Formula	Case	Method	Remark	Result
CH₃-terminated amorphous SiO₂ (4.1 Si-CH₃ nm⁻²)	C atom (in a molecule with no bond to the surface; bonded to 2 H, O and C; one of 3 alike) of intact adsorbed (3-aminopropyl)triethoxysilane, coverage 0.69 per nm²	PBEsol ΔSCF on r2SCAN+rVV10 geometries	not checked against measurements; one small patch, and a learned potential made the glass	core-level C 1s binding-energy shift (relative to C bonded to 2 H, O and C in gaseous APTES) -0.25 eV
pristine Mo(110)	C atom (bonded to N and 2 C, and to Mo of the surface; C-N 1.40 Å, C-C 1.41 to 1.45 Å, C-surface Mo 2.19 Å) of intact adsorbed benzotriazole, coverage 0.89 per nm²	PBEsol ΔSCF on r2SCAN+rVV10 geometries	not checked against measurements	core-level C 1s binding-energy shift (relative to C bonded to N and 2 C in gaseous benzotriazole, 1.38, 1.40 and 1.41 Å from its heavy neighbours, after adding the adsorbate-free surface's work function) -1.01 eV
bare monoclinic HfO2(001)	C atom (bonded to 3 H and C) of intact adsorbed EtSH, coverage 0.95 per nm²	HSE06 ΔSCF on r2SCAN+rVV10 geometries	not checked against measurements; the surface is metastable, as it has a lower form; at best metastable, as a reacted form is lower	core-level C 1s binding-energy shift (relative to C bonded to 3 H and C in gaseous EtSH) -0.14 eV
Ru(0001) slab with H adatoms in threefold fcc sites at full monolayer coverage	C atom (in C9H24NO3Si, which has no bond to the surface; bonded to 3 H and C; one of 3 alike) of reacted (3-aminopropyl)triethoxysilane (turned into C9H24NO3Si (with H from the slab, with no bond to the surface)), coverage 0.63 per nm²	PBEsol ΔSCF on r2SCAN+rVV10 geometries	not checked against measurements; other products may be lower; the hole is probably overscreened in this small cell	core-level C 1s binding-energy shift (relative to C bonded to 3 H and C in gaseous APTES, after adding the adsorbate-free surface's work function) 0.02 eV